Computed values

[HSE06] AlGa2N2P (space group #186), neutral V_N center (next to 1 Al and 3 Ga), 36-atom cell, from the pure elements (remark: doubtful: it includes the strain energy of another functional's geometry): formation energy = 3.96 eV
[r²SCAN] Sc10Ge4N3 (space group I4/mmm), C substituting for N (site 1 of 2), 1 in 6: substitution energy = 2.09 eV